DFT results

When an individual Co adatom on the (2×1) reconstruction of Si(100) with all dimer atoms singly H-terminated is calculated with r²SCAN+rVV10 (remark: it lies within the top layers, so is no ordinary adatom), the shortest distance to an Si atom at the most stable adsorption site is 2.13 Å, the adatom z coordinate at its ground-state site, with the clean surface's topmost atom at z = 0 is -1.88 Å, the Bader charge at the most stable site is -0.75 e and the adatom spin moment magnitude (Hirshfeld) at the preferred adsorption site is 0.54 μ_B.

When a single Si adatom on bare NiSi(010), in the setting Pnma, whose b is the shortest axis is calculated with r²SCAN+rVV10 (remark: the thin slab distorts; the surface is metastable, as it has a lower form), the d$_{TS}$(ad–Si), shortest, lowest-barrier hop is 2.24 Å, the transition-state height above the clean surface's topmost atom, for the lowest-barrier hop is 1.17 Å, the QTAIM (Bader) charge at the saddle point of the lowest-barrier hop is -0.08 e and the absolute Hirshfeld spin moment of the adatom at the saddle point of the easiest hop is 0.00 μ_B.

We ran r²SCAN+rVV10 on an isolated Cu adatom on Cu(111) with 0.25 ML of Si substituted into the surface layer (remark: the added element's arrangement is assumed) and found that its shortest distance to an Si atom at the most stable adsorption site is 2.24 Å, its adatom z coordinate at its ground-state site, with the clean surface's topmost atom at z = 0 is 1.70 Å, its Bader charge at the most stable site is -0.06 e and its adatom spin moment magnitude (Hirshfeld) at the preferred adsorption site is 0.00 μ_B.